TaTi3C2 (P-3m1, No. 164) by r²SCAN → near-Fermi-level density of states (DOS, window half-width ≈ 0.4 eV) 0.750 states/eV per atom, highest zone-center phonon frequency of the computed cell 706.0 cm⁻¹, mixing enthalpy with respect to P-3m1 Ti2C and P-3m1 Ta2C 8.890 meV atom⁻¹